Task: estimate the r²SCAN + SOC result for InAlCrF6 (space group C2).
Answer: MAE/V 0.48 MJ/m³, magneto-crystalline anisotropy energy E$_{MCA}$ 0.43 meV per magnetic atom, μ₀H_a 3.7 T, magnetic hardness parameter κ 2.40, upper limit of the energy product 21 kJ/m³ and magnetization due to electron spin 0.32 T